crystal & system & functional & remark & result \\
\hline
amorphous InGaO_x (In/Ga = 1/1) & In atom (with a share of the trapped electrons; neighbours O at 2.13, 2.14, 2.24 and 2.35 Å; nearest metal In at 2.79 Å; 2.84 Å from the defect) at interstitial H (charge -1; as a hydroxyl; nearest metals Ga at 2.6 Å, In at 2.7 Å, In at 2.9 Å, In at 2.9 Å and Ga at 2.9 Å) & DFT-r2SCAN & such values missed their lab check, which had only other elements; a learned potential made the glass; metals trap two of the electrons, and in HSE06 such forms are almost never as stable as charge +1 & ¹¹⁵In NQCC (C_Q) -249 MHz; η_Q 0.50 \\
amorphous InZnO_x (In/Zn = 2/1) & O atom (bonded to 3 In and 1 Zn at 1.99 to 2.21 Å), pristine structure from quench run 6 & DFT-r2SCAN & such values missed their lab check; a learned potential made the glass & C_Q(¹⁷O) -3.03 MHz; η_Q 0.12 \\
amorphous InGaO_x (In/Ga = 3/1) & O atom (bonded to 3 In; 1.97 Å from the defect) at interstitial H (charge +1; as a hydroxyl; nearest metals In at 2.5 Å, In at 2.7 Å, In at 2.9 Å, In at 3.2 Å and In at 3.3 Å) & DFT-r2SCAN & such values missed their lab check; a learned potential made the glass & C_Q(¹⁷O) 4.62 MHz; η_Q 0.39 \\
2H-AlN & defect pair of an interstitial H atom and substitutional Li on the Al site (Hᵢ–Li_Al), charge state +1, S = 1, approximately Cs symmetry & DD-PBE0 on HSE06 geometries & the ground state is unsure & total net spin on aluminum atoms 0.01 electrons; total net spin on hydrogen atoms 0.01 electrons; total net spin on lithium atoms 0.09 electrons; total net spin on nitrogen atoms 1.90 electrons \\
La₂Hf₂O₇ with an amorphous structure & reaction La-O + H2O → La-OH + H-O of one molecule with one La-O bond, low-product bond of 2.5 Å, the attacked La in 7-fold O coordination, the leaving O linked to 2 Hf and 1 La at 105° and 108° to the bond & r2SCAN+rVV10 & barely checked against measurements; a learned potential made the glass; other bonds change too; probably about 0.2 eV too low, to judge by coupled cluster on molecules; the search is unsure in glasses with a metal; next to no barrier is left with zero-point energy; the attacked bond doesn't fully break & barrier to reaction from the molecule's energetically most favourable state beside the bond 0.12 eV \\
F_i defect in amorphous Ga-Zn oxide, cation ratio Ga:Zn = 5:1 & site where it relaxes to a fluoride ion in the -1 charge state, F coordinated to Ga (1.96 Å) and Zn (2.23 Å), Fermi level at the CBM, relative to ½F₂ & DD-PBE0 & a learned potential made the glass; not checked against measurements; one site in one model & E_f (q = -1) -4.32 eV \\
decomposition step of surface-bound cyclic CH(SiI₂)CHCHCHCH to cyclic CH(SiI)CHCHCHCH plus adsorbed I on Co/Si-terminated CoSi₂(110) & - & rev-vdW-DF2 & this method missed its lab check; no saddle, as the path falls straight to the products; the top lies below the separated reactants or products & activation energy along the proposed path, from the adsorbed reactant -0.01 eV \\
polar orthorhombic (Pca21) ZrO2 with Mg on 6.25% of the cation sites and compensating vacancies on 3.12% of the O sites & (111) film at 0% biaxial strain, one quasi-random Zr30Mg2O62 cell, lowest unconstrained path found for polarization reversal in 32 formula units & r2SCAN+rVV10 & - & cell volume per cation at the saddle point 33.88 Å^3; theoretical E_g (at the transition state) 4.34 eV \\
hydroxylated m-ZrO₂(1̄11) with 4.5 bridging OH per nm² & reaction O-H* + Sn(NMe2)4 → O-Sn(NMe2)3* + HNMe2 (first ligand exchange), simulation cell of area 1.33 nm² & r2SCAN+rVV10 & includes a rearrangement of the surface & change in zero-point energy upon adsorption, before any reaction 0.03 eV \\
Al on W's site beside a vacancy of Se in free-standing monolayer 2H-WSe2 & - & DFT-HSE06 & such values missed their lab check & acceptor ionization energy (0/-) 1.07 eV; (0/-) defect level below the bottom of the conduction band 1.01 eV; defect level ε(0/-1) with respect to the vacuum level -4.41 eV; (-/2-) defect level above the top of the valence band 2.18 eV; (-/2-) defect level below the bottom of the conduction band -0.10 eV; defect level ε(-1/-2) with respect to the vacuum level -3.30 eV \\
low-cristobalite SiO₂(101) carrying 4.9 single (Q³) SiOH groups per 100 Å² & reaction O-SiH2(NHtBu)* + N2O → O-SiH(NHtBu)(OH)* + N2 (oxidant's insertion; following O-H* + SiH2(NHtBu)2 → O-SiH2(NHtBu)* + tBuNH2; the grafted Si is bonded to one O of the surface), simulation cell of area 1.63 nm² & HSE06-D3(BJ)//r2SCAN+rVV10 & not checked against measurements & pre-reaction adsorption energy (negative = energetically favorable) -0.27 eV; E_rxn (non-interacting reactants to non-interacting products) -4.29 eV; ΔE (separated reactants → adsorbed products, before desorption) -4.44 eV; energy required to desorb the gaseous product 0.15 eV \\
Ti single atom + V_Te(top) in free-standing 1H-MoTe₂ monolayer & - & HSE06+rVV10 on r2SCAN+rVV10 geometries & not checked against measurements; from below, a trap on the path costs more to leave; leaving the opening costs more; this method shows no barrier at that structure & E_b(bottom→top) through the sheet, referenced to the landing site -0.02 eV \\